DFT results

| Compound | Symmetry | System | Functional | Result | measured |
|---|---|---|---|---|---|
| TiTa2C3(001) | Immm | thickness t = 9.4 Å | DFT-PBE | mean distance to the nearest neighbour 2.164 Å; distance between the film's outermost nuclei 7.843 Å; shortest distance between two atoms 2.100 Å | - |
| A15 AlNb3 | Pm-3n | Al-site In (In_Al), 1 of 8 replaced | DFT (r2SCAN) | lattice constant a 5.196 Å; mean distance from the doped site to its 12 nearest neighbours 2.972 Å; change in volume per atom 0.947 % | - |
| hcp Ru | P63/mmc | (0001) surface, 12.9 Å film | DFT (r2SCAN) | computed band gap 0.00 eV | bulk Ru (hexagonal, P63/mmc): band gap 0 eV (a metal, no gap) |
| Ga2InN3 | P3m1 | neutral N vacancy (V_N) (site 2 of 6), cell size N_atoms = 36 | DFT-PBE | computed widest gap near the Fermi level 0.682 eV; computed gap between filled and empty levels 0.000 eV | - |
| Ga2InSb3(100) | I-4m2 | thickness t = 8.7 Å | DFT (LDA) | ionization potential 4.66 eV | - |
| Cu2NiO4 | Imma | - | DFT-PBEsol | density 6.111 g/cm³; mean distance to the nearest neighbour 1.903 Å; lattice constant a 5.571 Å; lattice constant b 5.644 Å; lattice constant c 8.636 Å; mean distance from Ni to its 4 nearest neighbours 1.895 Å | - |
| NbTiO4 | I-4m2 | - | DFT-PBEsol | volume 12.1 Å³/atom | - |
| Pt3LaSi | Pm | neutral La vacancy (V_La), cell size N_atoms = 30 | DFT-PBE | density of states within about 0.4 eV of the Fermi level 0.389 states/eV per atom | - |